Simulation summary

Calculations on a top Ba atom (originally bonded to 7 F) carrying 2 I (the surface has 2 F fewer) on (111) facet of BaF2 (cell area 1.48 nm²) with r²SCAN+rVV10 (remark: a state may be metastable) yield an atoms-in-molecules (AIM) Bader charge of Ba of 1.64 e, a Q_Bader(ligands, total) of -1.56 e, a Δz(Ba), outward positive of 0.03 Å, a shortest surface bond of the Ba atom of 2.56 Å and a number of remaining Ba–surface bonds of 5.

With r²SCAN, we obtain for Ba on Al's site in InAl3P4 [P-43m] (an ordered alloy) (remark: this charge state isn't settled) a Bader charge on Ba for defect charge state q = +1 of 1.35 e.